r2SCAN+rVV10 gives bis(cyclopentadienyl)ruthenium(II) adsorbed on a bare GaP(110) slab (coverage 0.80 per nm², intact) a min. d(C–Ga), adsorbate C to surface Ga of 2.53 angstrom, a largest change in ruthenium-carbon bond length on adsorption of -0.023 angstrom and a largest adsorption-induced change in C-C bond length of 0.018 angstrom.